Calculated properties

r²SCAN run on Cr4CoCuS8 (space group F-43m, No. 216) finished: absorptive part of the interband relative permittivity at 0.5 eV = 23, absorptive part of the interband relative permittivity at 0.75 eV = 3.3, absorptive part of the interband relative permittivity at 1 eV = 7.8, absorptive part of the interband relative permittivity at 1.25 eV = 7.5, absorptive part of the interband relative permittivity at 1.5 eV = 5.6, absorptive part of the interband relative permittivity at 2 eV = 3.2
r²SCAN run on Zr2TiN2 (space group C2/m) finished: absorptive part of the interband relative permittivity at 3 eV = 12, absorptive part of the interband relative permittivity at 5 eV = 6.3
r²SCAN run on Cu2LaAs2 (space group P4/nmm, No. 129) finished: absorptive part of the interband relative permittivity at 3 eV = 15, absorptive part of the interband relative permittivity at 5 eV = 7.5
r²SCAN run on Ag3Mg13 (space group P-6m2, No. 187) finished: absorptive part of the interband relative permittivity at 3 eV = 3.5, absorptive part of the interband relative permittivity at 5 eV = 0.80
r²SCAN run on La4Rh7Ga6 (space group Im-3m) finished: absorptive part of the interband relative permittivity at 0.5 eV = 44, absorptive part of the interband relative permittivity at 0.75 eV = 56, absorptive part of the interband relative permittivity at 1 eV = 38, absorptive part of the interband relative permittivity at 1.25 eV = 24, absorptive part of the interband relative permittivity at 1.5 eV = 24, absorptive part of the interband relative permittivity at 2 eV = 15
r²SCAN run on BiSc2WO8 (space group Cmmm) finished: absorptive part of the interband relative permittivity at 0.5 eV = 0.00, absorptive part of the interband relative permittivity at 0.75 eV = 0.00, absorptive part of the interband relative permittivity at 1 eV = 0.00, absorptive part of the interband relative permittivity at 1.25 eV = 0.01, absorptive part of the interband relative permittivity at 1.5 eV = 0.05, absorptive part of the interband relative permittivity at 2 eV = 0.68
r²SCAN run on Ga2RuSc (space group P21/m, No. 11) finished: absorptive part of the interband relative permittivity at 3 eV = 16, absorptive part of the interband relative permittivity at 5 eV = 9.1
r²SCAN run on Sr2MgGa3 (space group Fmmm) finished: absorptive part of the interband relative permittivity at 3 eV = 12, absorptive part of the interband relative permittivity at 5 eV = 4.0
r²SCAN run on AlIrFeTa (space group F-43m, No. 216) finished: absorptive part of the interband relative permittivity at 0.5 eV = 41, absorptive part of the interband relative permittivity at 0.75 eV = 30, absorptive part of the interband relative permittivity at 1 eV = 21, absorptive part of the interband relative permittivity at 1.25 eV = 19, absorptive part of the interband relative permittivity at 1.5 eV = 15, absorptive part of the interband relative permittivity at 2 eV = 17
r²SCAN run on InMg3 (space group I4/mmm, No. 139) finished: absorptive part of the interband relative permittivity at 0.5 eV = 37, absorptive part of the interband relative permittivity at 0.75 eV = 42, absorptive part of the interband relative permittivity at 1 eV = 58, absorptive part of the interband relative permittivity at 1.25 eV = 47, absorptive part of the interband relative permittivity at 1.5 eV = 41, absorptive part of the interband relative permittivity at 2 eV = 14
r²SCAN run on ZnInGa3 (space group I4mm) finished: absorptive part of the interband relative permittivity at 0.5 eV = 85, absorptive part of the interband relative permittivity at 0.75 eV = 61, absorptive part of the interband relative permittivity at 1 eV = 60, absorptive part of the interband relative permittivity at 1.25 eV = 59, absorptive part of the interband relative permittivity at 1.5 eV = 74, absorptive part of the interband relative permittivity at 2 eV = 37
r²SCAN run on Ga3Ni2La2 (space group C2/m, No. 12) finished: absorptive part of the interband relative permittivity at 0.5 eV = 77, absorptive part of the interband relative permittivity at 0.75 eV = 50, absorptive part of the interband relative permittivity at 1 eV = 38, absorptive part of the interband relative permittivity at 1.25 eV = 31, absorptive part of the interband relative permittivity at 1.5 eV = 22, absorptive part of the interband relative permittivity at 2 eV = 20